| crystal | symmetry | case | functional | remark | result |
|---|---|---|---|---|---|
| Sr4HgPb2 | R-3m | (0001) surface, 9.2 Å film | DFT (PBEsol) | - | surface energy 0.37 J/m² |
| CoIr₂Sc₃ | P3̄m1 | - | MN15-L | - | average DOS within approximately ±0.4 eV of the Fermi level 0.277 states/eV per atom; largest on-site spin moment 1.593 μ_B |
| Rh₃Mn₂La | P6/mmm | neutral Mn vacancy defect, 36-atom supercell, elemental reference states | DFT (r2SCAN) | - | E_form 1.66 eV |
| Ag₃Ca₄Ge | R3̄m | Bi-for-Ge substitution, 1/4 substitution | DFT (LDA) | - | ΔE_sub -0.54 eV |
| Zn₃Hg₄MgS₈ | P3m1 | neutral S vacancy defect (site 2 of 8), 48-atom supercell, elemental reference states | r2SCAN+rVV10 | - | E_form 2.79 eV |
| (100)-oriented B19 AuTi martensite surface | - | 13.8 Å thick film | HSE12s | doubtful: the cells may be in different spin or electronic states, so their differences needn't come from the stated change | average DOS within approximately ±0.2 eV of the Fermi level 0.536 states/eV per atom; near-E_F spin polarization 4.78 %; largest on-site spin moment 1.636 μ_B |
| Ag₂Au₁₀La | P1̄ | neutral Ag vacancy defect (site 2 of 2), 26-atom supercell, elemental reference states | WC | doubtful: it includes the strain energy of another functional's geometry | E_form 1.18 eV |
| (100)-oriented InPt₈ surface | I4/mmm | 12.6 Å thick film | DFT (r2SCAN) | - | E_vac − E_F 5.21 eV |
| Nb₂Ti₈C₇N | Cc | distant dopant pair | DFT (PBEsol) | - | average DOS within approximately ±0.4 eV of the Fermi level 0.377 states/eV per atom; pair binding energy (negative = bound) -0.016 eV |
| (100)-oriented MnFe₂GeN surface | I4/mcm | 5.1 Å thick film | vdW-DF2 | not the ground state; doubtful: it includes the strain energy of another functional's geometry | surface energy 0.85 J/m² |
| ZrAg₂Rb₂S₂Se₂ | C2 | Ti-for-Zr substitution, 1/4 substitution | DFT (PBEsol) | - | calculated widest DOS gap near the Fermi level E_F 1.749 eV; calculated occupied-unoccupied gap 1.749 eV |
| ordered InSe₀.₇₅S₀.₂₅ | - | Cl-for-Se substitution (site 3 of 3) in a sheet, 1/12 substitution | r2SCAN+D3(BJ) | doubtful | ΔE_sub 0.55 eV |